DFT results

formula & space group & system & functional & remark & result \\
\hline
rhombohedral ZrMo4VN6 & #146 & - & PET-OMat-S (machine-learned potential) & - & compression modulus 305 GPa \\
HfZrS4 & P-3m1 & +2.25% biaxial strain in the (0001) plane, other dimensions held & B3PW91 & - & computed Eg^dir 2.650 eV \\
rhombohedral Zn3CdC4N8 & #166 & - & DFT-r2SCAN & - & hole conductivity effective mass (directional harmonic mean) 0.759 m₀; ΔE_mix vs. R-3m CdCN2 and R-3m ZnCN2 15.96 meV per atom \\
trigonal Be6S5O & #157 & (0001) plane strained biaxially by +1.6% & DFT-r2SCAN & without LO-TO splitting & highest phonon wavenumber at q = 0 (without LO–TO splitting) 658 1/cm \\